DFT results

Crystal & System & Theory & Remark & 0 K thermochemical limit for the reaction [eV] \\
\hline
the gas-phase ion-pair formation e⁻ + ZnEt(SH) → ZnEt⁺ + SH⁻ + e⁻ & - & r2SCAN-D4//ωB97X-D3(BJ) & not checked against measurements & 8.47 \\
the gas-phase dissociative electron attachment e⁻ + TiCpH2 → TiH2⁻ + Cp & - & PBE0-D3(BJ)//ωB97X-D3(BJ) & not checked against measurements; a ground state's spin is unsure & 3.37 \\
the gas-phase dissociative ionization e⁻ + AsH2(NCO) → AsH(NCO)⁺ + H + 2 e⁻ & - & B2GP-PLYP-D3(BJ)//ωB97X-D3(BJ) & not checked against measurements & 11.36 \\
the gas-phase ion-pair formation e⁻ + RhMe(CO)4 → Rh(CO)4⁺ + CH3⁻ + e⁻ & - & ωB97M-V//ωB97X-D3(BJ) & not checked against measurements & 8.40 \\
gas-phase dissociative electron attachment e⁻ + iPr-amd → CH3CNCH(CH3)2⁻ + NiPr & parent molecule: the neutral radical of the N,N'-diisopropylacetamidinato ligand & r2SCAN-D4//ωB97X-D3(BJ) & not checked against measurements & 2.86 \\
gas-phase dissociative ionization e⁻ + AlH(nBu) → Al(nBu) + H⁺ + 2 e⁻ & - & CCSD(T)//ωB97X-D3(BJ) & not checked against measurements & 15.59 \\
gas-phase dissociative electron attachment e⁻ + TiCl2(NMe2)2 → TiCl(NMe2)2 + Cl⁻ & - & r2SCAN-D4//ωB97X-D3(BJ) & not checked against measurements & 1.17 \\
the gas-phase dissociative ionization e⁻ + BCl(OH2) → BCl⁺ + H2O + 2 e⁻ & - & r2SCAN-D4//ωB97X-D3(BJ) & not checked against measurements & 9.66 \\